DFT (r2SCAN) predicts that Hf3NbO8 in Cmmm ([001] axis strained by +2%, remaining dimensions unchanged) (remark: doubtful: a missing or small moment may come from starting with too little spin, or none) has a density of states within about 0.4 eV of the Fermi energy of 0.407 states/eV per atom.
hybrid DFT (HSE06) gives GeO6Sn2Zn3 in P4mm (in the unit cell of CdSn2Zn3O6) a calculated minimum vertical band gap of 2.832 eV.